Calculated properties

| Compound | Space group | Case | Theory | Remark | Result |
|---|---|---|---|---|---|
| rhombohedral NaSn$_{2}$As$_{2}$ | R-3m | (11-20) surface, 4.1 Å thick film | DFT-r2SCAN | - | DOS near E$_{F}$ (about ±0.2 eV) 0.417 states/eV per atom |
| Pd | - | (001) surface, 17.7 Å thick film | DFT-PBEsol | - | DOS near E$_{F}$ (about ±0.2 eV) 2.232 states/eV per atom |
| cubic LiAg$_{2}$Ga | Fm-3m | (110) surface, 6.6 Å thick film | DFT-PBEsol | doubtful | DOS near E$_{F}$ (about ±0.2 eV) 0.380 states/eV per atom |
| Nb$_{2}$C | - | (10-10) surface slab, ≈11 Å thick, Nb → W substitution at the outermost Nb sites | DFT (LDA) | - | DOS near E$_{F}$ (about ±0.2 eV) 0.624 states/eV per atom |
| Sn2CGe | R3m | - | DFT-PBE | - | DOS near E$_{F}$ (about ±0.2 eV) 0.180 states/eV per atom; average band velocity magnitude at E$_{F}$ 4.428 10⁵ m/s |
| rammelsbergite (NiAs$_{2}$) | Pnnm | (010) surface, 14.4 Å thick film | DFT-PBE | - | DOS near E$_{F}$ (about ±0.2 eV) 0.423 states/eV per atom |
| BaHfSbBi | R3m | (11-20) surface, 6.6 Å film | DFT-PBE | - | DOS near E$_{F}$ (about ±0.2 eV) 0.864 states/eV per atom |
| rhombohedral Au$_{2}$CuSn$_{3}$ | R-3c | (11-20) surface, 11.1 Å thick film | DFT-PBE | doubtful | DOS near E$_{F}$ (about ±0.2 eV) 0.462 states/eV per atom |
| tetragonal Zr$_{2}$Si | I4/mcm | (101) surface, 6.2 Å thick film | DFT-PBEsol | - | DOS near E$_{F}$ (about ±0.2 eV) 1.056 states/eV per atom |
| orthorhombic MgCuAl$_{2}$ | Cmcm | - | DFT-r2SCAN | - | DOS near E$_{F}$ (about ±0.2 eV) 0.272 states/eV per atom |
| orthorhombic Pd$_{4}$Au$_{3}$Ag$_{2}$In$_{3}$ | Imm2 | (010) surface, 6.3 Å thick film | DFT-PBE | doubtful | DOS near E$_{F}$ (about ±0.2 eV) 0.483 states/eV per atom |
| tetragonal NiAgCu$_{2}$ | I-4m2 | - | DFT-PBEsol | - | DOS near E$_{F}$ (about ±0.2 eV) 0.473 states/eV per atom; average band velocity magnitude at E$_{F}$ 5.808 10⁵ m/s |
| WP | - | (100) surface slab, ≈9 Å thick, P → N substitution at the outermost P sites | PW91 | - | DOS near E$_{F}$ (about ±0.2 eV) 0.585 states/eV per atom |
| LaCo2Ge2 | I4/mmm | (100) surface, 6.0 Å film | DFT-r2SCAN | - | DOS near E$_{F}$ (about ±0.2 eV) 0.870 states/eV per atom |
| trigonal VS$_{2}$ | P-3m1 | ultrathin sheet, number of layers: 1 | PBE+D3(BJ) | - | DOS near E$_{F}$ (about ±0.2 eV) 0.781 states/eV per atom |
| black As | - | - | DFT-PBE | - | DOS near E$_{F}$ (about ±0.2 eV) 0.078 states/eV per atom |
| orthorhombic ordered TaAs$_{0.5}$P$_{0.5}$ | Imm2 | - | DFT-PBEsol | - | DOS near E$_{F}$ (about ±0.2 eV) 0.135 states/eV per atom; VRH shear modulus G 113.5 GPa; modulus of elasticity (Hill average) 287.4 GPa |
| trigonal FeMo$_{2}$ | P-3m1 | (11-20) surface, 8.7 Å thick film | PW91 | - | DOS near E$_{F}$ (about ±0.2 eV) 0.897 states/eV per atom; DOS spin polarization near E$_{F}$ -2.13 %; maximum atom-resolved spin moment 2.645 μB |
| orthorhombic PtSi | Pnma | (100) surface, 8.4 Å thick film | DFT-PBEsol | - | DOS near E$_{F}$ (about ±0.2 eV) 0.357 states/eV per atom |
| purple plague (AuAl$_{2}$) | Fm-3m | (111) surface, 6.9 Å thick film | DFT (LDA) | - | DOS near E$_{F}$ (about ±0.2 eV) 0.585 states/eV per atom |
| tetragonal ZrTi$_{2}$N$_{2}$O | I4mm | (110) surface, 4.4 Å thick film | DFT-PBEsol | - | DOS near E$_{F}$ (about ±0.2 eV) 0.584 states/eV per atom |
| orthorhombic ordered W$_{0.25}$Mo$_{0.75}$ | Immm | - | DFT-r2SCAN | - | DOS near E$_{F}$ (about ±0.2 eV) 0.509 states/eV per atom; average band velocity magnitude at E$_{F}$ 7.749 10⁵ m/s |
| tetragonal ScZr$_{2}$C$_{3}$ | I4/mmm | (001) surface, 13.8 Å thick film | rev-vdW-DF2 | - | DOS near E$_{F}$ (about ±0.2 eV) 0.435 states/eV per atom |
| CoCuSi$_{2}$ | - | (010) surface slab, thickness: approx. 12 Å, indexing: ordered cell, substitution: Li for outermost Cu | DFT (LDA) | - | DOS near E$_{F}$ (about ±0.2 eV) 0.429 states/eV per atom |